compound, symmetry, functional, remark, result
CsTlCu2Br4, I222, PBEsol, -, volume 33.3 Å³ per atom
ScHf4Tl5, P4/mmm, TM, "doubtful: the cells may be in different spin or electronic states, so their differences needn't come from the stated change", density of states within about 0.2 eV of the Fermi level 0.745 states/eV per atom